Simulation summary

| crystal | system | functional | remark | result |
|---|---|---|---|---|
| a-HfO2 with a surface OH coverage of 6.7 per nm² | reaction [C2H5O]* + Hf(NEtMe)4 → NEtMe* + [C2H5O]Hf(NEtMe)3 (Hf(NEtMe)4 = tetrakis(ethylmethylamido)hafnium) at a full inhibitor layer of ethanol (bound by EtOH + OH* → C2H5O* + H2O; 5.9 per nm²), less one molecule per cell,, surface cell area 1.19 nm² | rev-vdW-DF2//r²SCAN+rVV10 | not checked against measurements; from a constrained structure, not a true saddle; one patch of a glass that a learned potential made | ETS − E(separated reactants) 1.31 eV |
| O-precovered W(110) (θ = 0.5 ML, threefold hollows, 2×1 structure) | reaction MoO2Cl2 → MoO2Cl* + Cl* at a full inhibitor layer of aniline (bound by aniline → C6H6N* + ½ H2; 3.5 per nm²), less one molecule per cell,, surface cell area 1.70 nm² | optB88-vdW//r²SCAN+rVV10 | not checked against measurements; an unconfirmed saddle | ETS − E(separated reactants) -1.78 eV; activation energy Ea referenced to the adsorbed state 0.54 eV; change in transition-state energy on inhibition, inhibited minus uninhibited, most favourable site on each surface 0.02 eV |
| clean ruthenium (0001) surface | reaction Ru(EtCp)2 → C14H17Ru* + H* (by C-H scission; Ru(EtCp)2 = bis(ethylcyclopentadienyl)ruthenium) at a full inhibitor layer of FC6H4NH2 (bound by FC6H4NH2 → C6H5NF* + ½ H2; 2.5 per nm²), surface cell area 1.57 nm² | rev-vdW-DF2//r²SCAN+rVV10 | not checked against measurements | ETS − E(separated reactants) 0.69 eV; activation energy Ea referenced to the adsorbed state 1.44 eV; change in transition-state energy on inhibition, inhibited minus uninhibited, most favourable site on each surface 2.52 eV; energy of the adsorbed products relative to the separated reactants -0.14 eV |
| TiN (100), bare | reaction Mo(CO)6 → Mo(CO)5* + CO* at a full inhibitor layer of octylphosphonic acid (bound by OctPO3H2 → PC8H18O3* + ½ H2; 5.0 per nm²), less one molecule per cell,, surface cell area 1.78 nm² | optB88-vdW//r²SCAN+rVV10 | not checked against measurements; a surface atom is drawn up, over an unknown barrier; from a constrained structure, not a true saddle; its electronic state is in doubt | ETS − E(separated reactants) 6.28 eV; activation energy Ea referenced to the adsorbed state 6.98 eV; change in transition-state energy on inhibition, inhibited minus uninhibited, most favourable site on each surface 7.10 eV |